Calculated properties

crystal, space group, system, theory, result
wurtzite-stannite Cu₂MgSiS₄, -, -, HSE06 hybrid DFT, first-shell Mg bond distance (max.) 2.475 angstrom
Mg₂Ti₅, #12, uniaxial strain ε = +1.5% along [010], r2SCAN meta-GGA, first-shell Mg bond distance (max.) 3.024 angstrom; strain averaged over the two transverse directions -0.594 %
Mg3HfTi2Ag6, Cmmm, -1% uniaxial strain along [100], r2SCAN meta-GGA, first-shell Mg bond distance (max.) 3.067 angstrom; strain averaged over the two transverse directions 0.405 %